Simulation summary

We ran r²SCAN on the lead zirconium titanium oxide Pb3ZrTi2O9 [Pm] and found that its E_form is -2.63 eV/atom.

We ran PET-MAD-S 1.6 (machine-learned potential) on ordered Mg4PdAg2Sn0.5Si0.5 [C2/m] (under 6 GPa) and found that its V/N is 16.6 Å3/atom.

We ran MACE-MPA-0 (machine-learned potential) on ordered Rb2Zn0.5Cd0.5Si0.5Sn0.5 [Cm] (remark: without LO-TO splitting) and found that its highest optical phonon frequency at Γ is 286 cm⁻¹.

We ran PET-OMat-S (machine-learned potential) on As1 Nb1 O10 Ta2 [Cm] and found that its bulk modulus B_0 is 134 GPa.